Calculated properties

crystal & symmetry & method & result \\
\hline
AgFeSe2 & P-4m2 & r²SCAN & electron density-of-states effective mass 2.56 m_e; minimum directional electron effective mass 1.91 m_e; largest principal value of the conduction-band effective mass tensor 4.85 m_e; CB to CB+1 separation ΔE at the CBM k-point 0.41 eV; valence-band DOS effective mass 2.71 m_e; minimum eigenvalue of the hole effective-mass tensor 0.68 m_e \\
orthorhombic Ta3VRu2 & Cmmm, No. 65 & r²SCAN+rVV10 & ρ 14.27 g/cm3; formation energy with respect to competing phases -63 meV/atom; cohesive energy 7.62 eV per atom; N(EF) 0.37 per eV per atom \\